First-principles data

* W2Mo2S7Te [Pm, No. 6], Fe incorporated on the Mo sublattice (FeMo) (next to 5 S and 1 Te), 1-in-4 replacement: HSE06+D3(BJ) (remark: doubtful: the cell isn't fully relaxed) substitutional energy 3.19 eV
* SrRu2SiP [I4mm, No. 107], Mn incorporated on the Ru sublattice (MnRu), 1-in-10 replacement: vdW-DF2 (remark: doubtful: it includes the strain energy of another functional's geometry) substitutional energy 0.72 eV
* IrSn [P-3m1], Ge substituting for Ir, 1 in 18: PET-OMAD-S (machine-learned potential) substitutional energy 0.36 eV
* wolframite-type MgWO4 [P2/c], Se substituting for O (next to 1 W), 1 in 16: LDA substitutional energy 5.99 eV
* stannite-type Cu2ZnSnS4, Se incorporated on the Sn sublattice (SeSn), 1-in-4 replacement: r2SCAN+SOC (remark: doubtful: it includes the strain energy of another functional's geometry) substitutional energy 2.91 eV
* TaIr [Pmma, No. 51], Sb incorporated on the Ta sublattice (SbTa) (site 1 of 2), 1-in-12 replacement: HSE06 (remark: doubtful: it includes the strain energy of another functional's geometry) substitutional energy 1.62 eV
* SnGe4 [Cm, No. 8], Bi incorporated on the Sn sublattice (BiSn) (site 1 of 2), 1-in-6 replacement: LDA (remark: doubtful: it includes the strain energy of another functional's geometry) substitutional energy 0.92 eV
* CdGeP2 chalcopyrite, vanadium incorporated on the Ge sublattice, 1-in-8 replacement: PET-OMat-S (machine-learned potential) substitutional energy 0.19 eV
* Hf2VC3 [I4/mmm, No. 139], P incorporated on the C sublattice (P_C) (next to 2 Hf and 4 V), 1-in-15 replacement: PBEsol substitutional energy -0.70 eV
* ScZr3Co8 [R3m], Lu substituting for Sc, 1 in 4: MS-PBEl (remark: doubtful: it includes the strain energy of another functional's geometry) substitutional energy 0.36 eV
* InGa2PAs2 [Cm, No. 8], Te incorporated on the As sublattice (TeAs) (next to 3 Ga and 1 In), 1-in-12 replacement: SOGGA (remark: doubtful: it includes the strain energy of another functional's geometry) substitutional energy 0.83 eV
* ZnTiSiO5 [Cc, No. 9], Al incorporated on the Zn sublattice (AlZn), 1-in-4 replacement: GAM (remark: doubtful: it includes the strain energy of another functional's geometry) substitutional energy -1.06 eV